Computed values

Formula & Space group & System & Theory & Result \\
\hline
ordered Hf$_{0.75}$Zr$_{0.25}$S$_{2}$ & P2/m & - & HSE06@PBE & calculated minimum direct band gap 1.857 eV \\
ordered Sn$_{0.1}$Ge$_{0.7}$Si$_{0.2}$ & Cm & neutral Sn vacancy (V$_{Sn}$), 40-site supercell & DFT (r2SCAN) & DOS near E$_{F}$ (about ±0.4 eV) 0.155 states/eV per atom \\
ordered Rb$_{0.5}$Na$_{0.5}$ & Pm$\bar{3}$m & - & PBEsol+D3(BJ) & calculated band gap 0.00 eV \\
Si & - & (001) surface plane, 6.8 Å film with H-terminated surfaces & DFT-PBE & ionisation energy 5.30 eV \\